DFT (PBE) predicts that Pb4Hf2TiSnO12 (Imm2) has a mixing energy relative to Pb2HfTiO6 and Pb2HfSnO6 in the Amm2 structure of -1.705 meV per atom and a harmonic average of the effective mass of holes over crystal directions of 0.628 mₑ.